Simulation summary

With ωB97M-V//ωB97X-D3(BJ), we obtain for the gas-phase addition MoOCl3 + HCl → Mo(OH)Cl4 a κ_Eckart (highest TS, 100 °C) of 3.2, a κ_Eckart (highest TS, 200 °C) of 2, a κ_Eckart (highest TS, 300 °C) of 1.6 and a κ_Eckart (highest TS, 400 °C) of 1.4.
Calculations on the gas-phase silylation SiH(CH3)3 + SiH4 → CH3Si(CH3)2SiH3 + H2 with ωB97M-V//ωB97X-D3(BJ) yield a κ_Eckart (highest TS, 100 °C) of 1.8, a κ_Eckart (highest TS, 200 °C) of 1.4, a κ_Eckart (highest TS, 300 °C) of 1.3 and a κ_Eckart (highest TS, 400 °C) of 1.2.
With ωB97M-V//ωB97X-D3(BJ), we obtain for the Si(CH3)3 + H2O abstraction channel of the gas-phase SiH(CH3)3 + OH reaction a κ_Eckart (highest TS, 100 °C) of 1, a κ_Eckart (highest TS, 200 °C) of 1, a κ_Eckart (highest TS, 300 °C) of 1 and a κ_Eckart (highest TS, 400 °C) of 1.
Calculations on the gas-phase protolysis RuCp2 + HCOOH → Ru(HCOO)Cp + CpH with ωB97M-V//ωB97X-D3(BJ) yield a κ_Eckart (highest TS, 100 °C) of 1, a κ_Eckart (highest TS, 200 °C) of 1, a κ_Eckart (highest TS, 300 °C) of 1 and a κ_Eckart (highest TS, 400 °C) of 1.